Calculated properties

We ran MACE-MPA-0+D3(BJ) (machine-learned potential) on W3S2Se2Te2 in P3m1 (-3% biaxial strain in the (0001) plane, other dimensions held) and found that its strain energy Es is 24.36 meV atom⁻¹ and its average in-plane stress (σxx + σyy)/2 (tensile > 0) is -6.619 GPa. We ran PET-MAD-S 1.6+D3(BJ) (machine-learned potential) on C14H4I6N4 in P-1 and found that its Hill-averaged shear modulus GH is 5.85 GPa, its modulus of elasticity (Hill average) is 14.73 GPa and its VRH Poisson's ratio is 0.258. When WCo in Pmma is calculated with GGA-PBEsol, the vt (polycrystal) is 2.623 km/s and the elastic Debye temperature θD is 376.0 K. We ran HSE06 hybrid DFT on Co2PdSe4 in P-1 (P-1 order) and found that its calculated energy band gap is 0.00 eV. When hexagonal delafossite ScCuO2 (+1.5% uniaxial strain along [0001]) is calculated with rigid-ion Morse (force field), the strain energy Es is 4.094 meV atom⁻¹ and the stress along the uniaxial loading direction (positive for tension) is 6.786 GPa. When CaLaYCu6 in P6/mmm is calculated with PBEsol+U, the calculated energy band gap is 0.00 eV. When Cu2SiS4 in I-42m is calculated with MACE-MPA-0 (machine-learned potential) (remark: doubtful: it relaxed to a cell whose proportions differ from the given one's by over 8%), the average volume per atom is 19.7 Å³/atom. When Ni2Co7 in Immm (-1% biaxial strain in the (100) plane) is calculated with SevenNet-0 (machine-learned potential), the strain energy Es is 1.813 meV atom⁻¹ and the average in-plane stress (σxx + σyy)/2 (tensile > 0) is -2.696 GPa. When Ni2Ge (dinickel germanide) in P-62m (-1% biaxial strain in the (0001) plane) is calculated with GGA-PBEsol, the calculated energy band gap is 0.00 eV. When CdZnAsH in R-3m is calculated with MACE-MPA-0 (machine-learned potential), the second-order elastic constant C11 is 54.51 GPa, the second-order elastic constant C12 is 54.47 GPa, the second-order elastic constant C13 is 43.69 GPa, the second-order elastic constant C33 is 78.53 GPa and the second-order elastic constant C44 is -4.86 GPa. We ran r2SCAN meta-GGA on Y3CuS6 in P-1 (remark: doubtful: the gap is so narrow that the bands may be inverted) and found that its directional harmonic mean hole mass ⟨1/mh*⟩⁻¹ is 0.524 m₀. We ran r2SCAN meta-GGA on NiPt3Te4 in Fmmm (+3% biaxial strain in the (001) plane, other dimensions held) and found that its average distance from each atom to its closest neighbor is 2.594 Å, its smallest first-neighbour distance of nickel is 2.562 Å and its maximum first-shell Ni–neighbour separation r_max is 2.562 Å.